Compound & Symmetry & Functional & Formation energy from the elements [eV atom⁻¹] \\
\hline
KAlSn5 & P3121 & r2SCAN+rVV10 & -0.1 \\